TiCrO4 (space group Pmn21) by DFT (PBEsol) => density 4.241 g/cm³, mean distance to the nearest neighbour 1.879 Å, lattice constant a 2.910 Å, lattice constant b 9.230 Å, lattice constant c 4.777 Å, mean distance from the Cr site to its 6 nearest neighbours 1.905 Å